DFT results

Formula, Space group, Theory, Result
LuHBr₂, "P6₃/mmc, no. 194", rVV10, elastic stiffness c13 9.88 GPa; elastic stiffness c33 37.61 GPa; elastic stiffness c44 7.56 GPa; ν_H 0.264
indium gallium aluminum antimonide (InGaAl₂Sb₄), "P4̄m2, no. 115", DFT-PBEsol, elastic stiffness c13 38.14 GPa; elastic stiffness c33 74.83 GPa; elastic stiffness c44 33.88 GPa; ν_H 0.275; empirical-model Hv 4.054 GPa; isotropic aggregate V_P 4.174 km/s
Li2ZnSiS4, I-42m, vdW-DF2, elastic stiffness c13 31.15 GPa; elastic stiffness c33 63.78 GPa; elastic stiffness c44 26.57 GPa; ν_H 0.276; isotropic aggregate V_P 5.649 km/s; polycrystalline shear wave velocity 3.142 km/s
lithium magnesium zinc antimonide (Li₂MgZnSb₂), "P4̄m2, no. 115", BLYP, elastic stiffness c13 22.12 GPa; elastic stiffness c33 64.73 GPa; elastic stiffness c44 28.27 GPa; ν_H 0.217; isotropic aggregate V_P 4.227 km/s; polycrystalline shear wave velocity 2.540 km/s
Sc2NiIn, P4/mmm, DFT-HSE06, elastic stiffness c13 64.38 GPa; elastic stiffness c33 121.0 GPa; elastic stiffness c44 50.23 GPa; ν_H 0.285; isotropic aggregate V_P 5.029 km/s; polycrystalline shear wave velocity 2.758 km/s
lead cadmium telluride (PbCd₅Te₆), "R3, no. 146", DFT-PBEsol, elastic stiffness c13 30.09 GPa; elastic stiffness c33 36.27 GPa; elastic stiffness c44 8.72 GPa; ν_H 0.400; isotropic aggregate V_P 2.761 km/s; polycrystalline shear wave velocity 1.129 km/s
MnSnTaS6, P3m1, rVV10, elastic stiffness c13 15.72 GPa; elastic stiffness c33 41.47 GPa; elastic stiffness c44 10.58 GPa; maximum local spin moment 2.946 μB; ν_H 0.255
Ge₅HfN₈, "R3̄m, no. 166", DFT-PBEsol, elastic stiffness c13 103.8 GPa; elastic stiffness c33 390.9 GPa; elastic stiffness c44 126.2 GPa; ν_H 0.238; isotropic aggregate V_P 7.351 km/s; polycrystalline shear wave velocity 4.312 km/s
HfZrCB, "P4/mmm, no. 123", DFT-PBEsol, elastic stiffness c13 90.06 GPa; elastic stiffness c33 438.3 GPa; elastic stiffness c44 112.5 GPa; ν_H 0.235; isotropic aggregate V_P 6.456 km/s; polycrystalline shear wave velocity 3.798 km/s
sodium thallium sulfide (NaTlS), "P3m1, no. 156", DFT-PBEsol, elastic stiffness c13 11.16 GPa; elastic stiffness c33 26.39 GPa; elastic stiffness c44 5.84 GPa; ν_H 0.303; isotropic aggregate V_P 2.305 km/s; polycrystalline shear wave velocity 1.226 km/s
Li₃WO₃F₃, "R3, no. 146", DFT-PBEsol, elastic stiffness c13 32.21 GPa; elastic stiffness c33 125.7 GPa; elastic stiffness c44 27.60 GPa; ν_H 0.270; isotropic aggregate V_P 4.693 km/s; polycrystalline shear wave velocity 2.635 km/s
ZrMoS₂Te₂, "P6̄m2, no. 187", rVV10, elastic stiffness c13 17.76 GPa; elastic stiffness c33 43.99 GPa; elastic stiffness c44 7.65 GPa; maximum local spin moment 0.063 μB; ν_H 0.309
scandium silver sulfide (ScAgS₂), "P4̄2₁m, no. 113", DFT-PBEsol, elastic stiffness c13 63.79 GPa; elastic stiffness c33 109.2 GPa; elastic stiffness c44 43.58 GPa; ν_H 0.298; isotropic aggregate V_P 5.184 km/s; polycrystalline shear wave velocity 2.779 km/s
cadmium scandium sulfide (CdSc₂S₄), "P4̄2m, no. 111", DFT-PBEsol, elastic stiffness c13 23.73 GPa; elastic stiffness c33 33.24 GPa; elastic stiffness c44 13.56 GPa; ν_H 0.343; isotropic aggregate V_P 3.689 km/s; polycrystalline shear wave velocity 1.803 km/s
HfTaC2, P4/mmm, DFT-PBEsol, elastic stiffness c13 125.1 GPa; elastic stiffness c33 657.2 GPa; elastic stiffness c44 189.4 GPa; ν_H 0.210; isotropic aggregate V_P 6.524 km/s; polycrystalline shear wave velocity 3.952 km/s
Rb₂MgCl₂Br₂, "I4/mmm, no. 139", DFT-PBEsol, elastic stiffness c13 10.29 GPa; elastic stiffness c33 35.95 GPa; elastic stiffness c44 5.20 GPa; ν_H 0.296; isotropic aggregate V_P 3.171 km/s; polycrystalline shear wave velocity 1.706 km/s
LiYSe2, P-3m1, DFT-PBEsol, elastic stiffness c13 11.76 GPa; elastic stiffness c33 81.03 GPa; elastic stiffness c44 19.90 GPa; ν_H 0.230; isotropic aggregate V_P 4.122 km/s; polycrystalline shear wave velocity 2.442 km/s
intermetallic MgSc₂Hf, "P4/mmm, no. 123", DFT-HSE06, elastic stiffness c13 49.40 GPa; elastic stiffness c33 78.54 GPa; elastic stiffness c44 72.07 GPa; ν_H 0.232; isotropic aggregate V_P 4.757 km/s; polycrystalline shear wave velocity 2.810 km/s
C₅P₄, "R3c, no. 161", rVV10, elastic stiffness c13 4.58 GPa; elastic stiffness c33 19.15 GPa; elastic stiffness c44 5.58 GPa; ν_H 0.310
barium magnesium titanium selenide (BaMgTiSe₄), "P4/nbm, no. 125", DFT-PBEsol, elastic stiffness c13 13.49 GPa; elastic stiffness c33 63.02 GPa; elastic stiffness c44 6.68 GPa; ν_H 0.316; isotropic aggregate V_P 3.169 km/s; polycrystalline shear wave velocity 1.644 km/s
NiIr2, P-3m1, DFT-PBEsol, elastic stiffness c13 175.5 GPa; elastic stiffness c33 594.8 GPa; elastic stiffness c44 157.8 GPa; ν_H 0.270; isotropic aggregate V_P 5.527 km/s; polycrystalline shear wave velocity 3.103 km/s
indium gallium aluminum nitride (In₂GaAl₂N₅), "R3m, no. 160", DFT-PBEsol, elastic stiffness c13 89.42 GPa; elastic stiffness c33 354.6 GPa; elastic stiffness c44 64.18 GPa; ν_H 0.296; empirical-model Hv 11.80 GPa; isotropic aggregate V_P 6.949 km/s
InAl₃P₂Sb₂, "P4̄m2, no. 115", DFT (LDA), elastic stiffness c13 50.18 GPa; elastic stiffness c33 95.74 GPa; elastic stiffness c44 43.67 GPa; ν_H 0.278; empirical-model Hv 5.172 GPa; isotropic aggregate V_P 5.227 km/s
niobium ruthenium germanide (NbRuGe), "P6̄m2, no. 187", DFT-PBEsol, elastic stiffness c13 100.2 GPa; elastic stiffness c33 392.4 GPa; elastic stiffness c44 69.86 GPa; ν_H 0.320; isotropic aggregate V_P 6.003 km/s; polycrystalline shear wave velocity 3.091 km/s
calcium magnesium oxide (Ca₂MgO₃), "P3̄m1, no. 164", PBEsol+D3(BJ), elastic stiffness c13 71.58 GPa; elastic stiffness c33 262.3 GPa; elastic stiffness c44 99.77 GPa; ν_H 0.219; isotropic aggregate V_P 8.465 km/s; polycrystalline shear wave velocity 5.079 km/s
intermetallic BaIrZnIn, "R3m, no. 160", DFT-PBEsol, "elastic stiffness c13 39.45 GPa; elastic stiffness c33 65.33 GPa; elastic stiffness c44 17.66 GPa; direction-averaged Drude plasma frequency 3.659 eV; bare in-plane plasma frequency ω_p,ab 4.083 eV; intraband plasma frequency ω_p (E ∥ c) 2.612 eV"
Bi₂STeBr₂, "P3m1, no. 156", optPBE-vdW, elastic stiffness c13 9.83 GPa; elastic stiffness c33 20.68 GPa; elastic stiffness c44 6.49 GPa; ν_H 0.279
Ga3AlBP5, R3m, DFT-PBEsol, elastic stiffness c13 47.90 GPa; elastic stiffness c33 210.2 GPa; elastic stiffness c44 50.35 GPa; ν_H 0.251; empirical-model Hv 8.396 GPa; isotropic aggregate V_P 6.806 km/s
Sr4MgO5, I4/mmm, DFT-PBEsol, elastic stiffness c13 49.35 GPa; elastic stiffness c33 179.3 GPa; elastic stiffness c44 55.70 GPa; ν_H 0.237; isotropic aggregate V_P 5.996 km/s; polycrystalline shear wave velocity 3.520 km/s
Al₅P₄As, "I4̄m2, no. 119", DFT-PBEsol, elastic stiffness c13 63.84 GPa; elastic stiffness c33 123.2 GPa; elastic stiffness c44 57.63 GPa; ν_H 0.275; empirical-model Hv 6.702 GPa; isotropic aggregate V_P 7.350 km/s
ScZrRu2, P4/mmm, DFT-PBEsol, "elastic stiffness c13 99.96 GPa; elastic stiffness c33 326.3 GPa; elastic stiffness c44 63.85 GPa; direction-averaged Drude plasma frequency 5.812 eV; bare in-plane plasma frequency ω_p,ab 5.966 eV; intraband plasma frequency ω_p (E ∥ c) 5.491 eV"
intermetallic VPd₂Ag, "P4/mmm, no. 123", DFT-PBEsol, elastic stiffness c13 141.8 GPa; elastic stiffness c33 243.5 GPa; elastic stiffness c44 84.72 GPa; ν_H 0.332; isotropic aggregate V_P 5.034 km/s; polycrystalline shear wave velocity 2.524 km/s